Crystal, Symmetry, Functional, Average volume per atom [Å^3/atom]
MgTi4N5, I4/m, r²SCAN, 9.5